Within r2SCAN, CaAl₂S₄ in P4̄2m is found to have an energy of formation of -1.54 eV/atom.

Sc₃S₄ in I4/mmm was studied in vdW-DF2, where its energy of formation equals -2.16 eV/atom.

AlGa₃As₂Sb₂ in C2 was studied in PBEsol, where its energy of formation equals -0.22 eV/atom.

Al₆P₄AsSb in P3m1 was studied in PET-OMAD-S (machine-learned potential), where its energy of formation equals -0.43 eV/atom.

Ba₂TlTaO₆ in Fm3̄m was studied in SCAN+rVV10, where its energy of formation equals -2.75 eV/atom.

Within r2SCAN, CsNaMg₂Sb₂ in P4mm is found to have an energy of formation of -0.67 eV/atom.

Pt₃Rh in Pm3̄m was studied in r2SCAN+SOC, where its energy of formation equals -0.02 eV/atom.

Within PET-OMat-S (machine-learned potential), Nb₃AsP₂ in P6̄m2 is found to have an energy of formation of -0.88 eV/atom.